According to r2SCAN+rVV10 and r2SCAN, Bi₄Se₃Te₃ [Cm] has an elastic constant (C46) of 7.5 GPa.

At the r²SCAN level, O₆RhSc₃ [R-3] shows a rms displacement at 298 K (Sc, c) of 0.065 Å, a rms displacement at 298 K (Sc, perpendicular to c) of 0.063 Å, a rms displacement at 298 K (Rh, c) of 0.055 Å, a rms displacement at 298 K (Rh, perpendicular to c) of 0.053 Å, a rms displacement at 298 K (O, c) of 0.075 Å and a rms displacement at 298 K (O, perpendicular to c) of 0.071 Å.

At the HSE06+SOC level, conduction electrons in Al₂Ca₃O₆ [I4/mmm] shows a Seebeck coefficient at 900 K (doping 1e+18 per cm³) of -636 μV/K, a Seebeck coefficient at 900 K (doping 1e+19 per cm³) of -439 μV/K, a Seebeck coefficient at 900 K (doping 1e+20 per cm³) of -255 μV/K and a Seebeck coefficient at 900 K (doping 1e+21 per cm³) of -107 μV/K.

At the PBEsol+SOC level, LaPdAu4 [P-6m2] shows a superconducting gap of 0.018 meV, a London penetration depth of 59 nm, a coherence length of 4600 nm, a Sommerfeld coefficient with phonon enhancement of 8.4 mJ/(K² mol of formula units), a states of both spins at Fermi level of 0.42 per eV per atom and a plasma energy of 4.0 eV.

According to r2SCAN+rVV10, AlGaSe₅Sr₂ [Cmc2₁] (300 K) has a lattice thermal conductivity (a) of 2.2 W/(m K), a lattice thermal conductivity (b) of 0.70 W/(m K) and a lattice thermal conductivity (c) of 0.93 W/(m K).

According to r²SCAN, Cu₂In₂S₃Se [C2] (300 K) has a lattice thermal conductivity (a) of 7.5 W/(m K), a lattice thermal conductivity (b) of 6.2 W/(m K) and a lattice thermal conductivity (c) of 6.9 W/(m K).

At the r2SCAN+rVV10 and r2SCAN level, InSbSe [Cm] (remark: signs depend on the cell's orientation) shows a piezoelectric strain coefficient (d11) of -7.2 pC/N, a piezoelectric strain coefficient (d12) of -0.1 pC/N, a piezoelectric strain coefficient (d13) of -3.0 pC/N, a piezoelectric strain coefficient (d15) of -5.3 pC/N, a piezoelectric strain coefficient (d24) of -5.2 pC/N and a piezoelectric strain coefficient (d26) of -10.9 pC/N.

At the r2SCAN+rVV10 level, AlS₃Te [P2₁/c] shows an isochoric specific heat at 298 K of 0.438 J/(g K).

According to r2SCAN+SOC, conduction electrons in Ag₂BeSnTe₄ [I-42m] (remark: The undoped crystal's own electrons and holes change the coefficient by 10 μV/K or more up to 10²⁰ per cm³ at 300 K, up to 10²⁰ at 600 K and up to 10²⁰ at 900 K, and the second set's often at heavier doping and lower temperature too. Those values hang on the overlap, and on giving electrons and holes the same relaxation time. r2SCAN can close a real gap) has a highest power factor over relaxation time (300 K) of 4.3 ×10¹⁰ W/(m K² s), a highest power factor over relaxation time (600 K) of 16 ×10¹⁰ W/(m K² s) and a highest power factor over relaxation time (900 K) of 30 ×10¹⁰ W/(m K² s).

At the r2SCAN+SOC level, valence-band holes in O₆RhTeY [P-31c] (remark: The holes are so heavy that they may hop rather than move in bands, which the calculation assumes) shows a highest power factor over relaxation time (300 K) of 14 ×10¹⁰ W/(m K² s), a highest power factor over relaxation time (600 K) of 14 ×10¹⁰ W/(m K² s) and a highest power factor over relaxation time (900 K) of 14 ×10¹⁰ W/(m K² s).

At the PBEsol+SOC level, C11b CuHf₂ shows a resistivity at 300 K (a) of 25 μΩ cm and a resistivity at 300 K (c) of 42 μΩ cm.

At the r²SCAN level, BaO₃Ta [Pm-3m] shows a nearest neighbours (Ta–O) of 2.05 Å and a nearest neighbours (Ba–O) of 2.89 Å.

At the r2SCAN+SOC level, electrons in Ba2YGaS5 [P-1] shows a Seebeck coefficient at 600 K (doping 1e+18 per cm³) of -531 μV/K, a Seebeck coefficient at 600 K (doping 1e+19 per cm³) of -334 μV/K, a Seebeck coefficient at 600 K (doping 1e+20 per cm³) of -153 μV/K and a Seebeck coefficient at 600 K (doping 1e+21 per cm³) of -33 μV/K.

At the r2SCAN+SOC level, B₃Ge [Imma] shows a undoped conductivity over relaxation time (a, 900 K) of 9.8e-05 ×10¹⁸ per Ω m s, a undoped conductivity over relaxation time (b, 900 K) of 0.00016 ×10¹⁸ per Ω m s and a undoped conductivity over relaxation time (c, 900 K) of 0.00018 ×10¹⁸ per Ω m s.

At the r²SCAN level, Al₂O₁₁Se₄ [Pc] shows a highest phonon frequency of 918 cm-1, a highest longitudinal phonon frequency at gamma of 918 cm-1, a mean phonon frequency of 410 cm-1, a Debye temperature of the mean phonon frequency of 787 K, a widest phonon gap of 10 cm-1 and a zero point energy of 76.3 meV/atom.

At the r2SCAN+SOC level, conduction electrons in HgMg₂Se₃ [Cc] shows a Seebeck coefficient at 600 K (doping 1e+18 per cm³) of -372 μV/K, a Seebeck coefficient at 600 K (doping 1e+19 per cm³) of -186 μV/K and a Seebeck coefficient at 600 K (doping 1e+20 per cm³) of -60 μV/K.